Calculated properties

Calculations on an isolated sheet of ordered Hf$_{0.5}$Ti$_{0.5}$Se$_{2}$ in C2/m, monoclinic (1-layer) with r2SCAN+D3(BJ) yield an electron affinity (EA) of 5.39 eV. Calculations on the B1 BaS (110) surface (8.9 Å thick) with PBE0@PBE yield an electron affinity (EA) of 1.10 eV. In experiments on BaS (cubic, Fm-3m), the electron affinity is 0.84 eV (800 K). With LAK, we obtain for the (11-20) surface of InGaAsSb in R3m (8.8 Å film) an electron affinity (EA) of 3.80 eV. With GGA-PBEsol, we obtain for the double perovskite TiLa$_{2}$MgO$_{6}$ (010) surface (5.6 Å thick) an electron affinity (EA) of 1.95 eV. With GGA-PBE, we obtain for the Al$_{2}$InAs$_{3}$ (11-20) surface in P3m1, trigonal (6.2 Å thick) an electron affinity (EA) of 4.84 eV. With GGA-PBE, we obtain for an isolated sheet of MgI$_{2}$ an electron affinity (EA) of 2.82 eV. Calculations on the Li$_{3}$PS$_{2}$Se$_{2}$ (100) surface in P-42$_{1}$m, tetragonal (15.4 Å thick) with GGA-PBE yield an electron affinity (EA) of 4.06 eV. With r2SCAN meta-GGA, we obtain for the HgCd$_{2}$STe$_{2}$ (010) surface in Imm2, orthorhombic (4.5 Å thick) an electron affinity (EA) of 3.68 eV. With GGA-PBE, we obtain for the (11-20) surface of Y2OTe2 in P-6m2 (8.0 Å film) an electron affinity (EA) of 3.38 eV. Calculations on a sheet of Sn2S3Se in Cm (1 layer) with r2SCAN+D3(BJ) (remark: doubtful) yield an electron affinity (EA) of 5.12 eV. With HSE06@PBE, we obtain for a neutral S vacancy (next to 4 Bi and 2 Sb) in a sheet of Bi$_{3}$SbS$_{3}$Te$_{3}$ (calculated in a cell of 20 atoms) (remark: doubtful) an electron affinity (EA) of 4.26 eV. With revPBE+D3(BJ), we obtain for the (110) surface of rock-salt SrS in Fm-3m (16.9 Å film) an electron affinity (EA) of 1.89 eV. With GGA-PBE, we obtain for the wurtzite AlSb (11-20) surface (6.6 Å thick) an electron affinity (EA) of 4.46 eV. Measurements on AlSb (zincblende, F-43m) find an electron affinity of 3.65 eV. Calculations on the cristobalite-type GeO$_{2}$ (001) surface in P4$_{1}$2$_{1}$2, tetragonal (12.6 Å thick) with rSCAN yield an electron affinity (EA) of 5.69 eV. Calculations on the (11-20) surface of hexagonal-diamond Ge in P63/mmc (8.0 Å film, hydrogen-capped) with GGA-PBE yield an electron affinity (EA) of 2.97 eV. With DFT-LDA, we obtain for an isolated sheet of SnSb$_{2}$Te$_{4}$ in R-3m, rhombohedral (2-layer) an electron affinity (EA) of 4.59 eV. Calculations on the TaAlO$_{4}$ (010) surface in Pbcn, orthorhombic (5.6 Å thick) with GGA-PBEsol yield an electron affinity (EA) of 3.14 eV. Calculations on the tetragonal ZrO$_{2}$ (100) surface (9.0 Å thick) with r2SCAN+rVV10 yield an electron affinity (EA) of 1.91 eV. As measured, ZrO2 (phase not stated) has an electron affinity of 2.4 eV. Calculations on an isolated sheet of SrH$_{4}$O$_{3}$ in Pmc2$_{1}$, orthorhombic (1-layer) with HSE06@PBE yield an electron affinity (EA) of 1.12 eV. With DFT-LDA, we obtain for the PbGeSSe (110) surface in Pmn2$_{1}$, orthorhombic (7.6 Å thick) an electron affinity (EA) of 3.90 eV. Calculations on the rocksalt MgO (110) surface (4.5 Å thick) with PBE+D3(BJ) yield an electron affinity (EA) of 3.23 eV. As measured, MgO (Fm-3m) has an electron affinity of 0.85 eV. With GGA-PBEsol, we obtain for the (001) surface of CdBiS2Cl in Pnma (12.5 Å film) an electron affinity (EA) of 4.13 eV. Calculations on an isolated sheet of ordered Sb$_{2}$Se$_{2.5}$S$_{0.5}$ with PBE+D3 yield an electron affinity (EA) of 4.89 eV. With GGA-PBE, we obtain for the (110) surface of SiO2 in I-4 (12.5 Å film) an electron affinity (EA) of 4.39 eV. In the lab, SiO2 (amorphous) shows an electron affinity of 0.9 eV (300 K, approximate).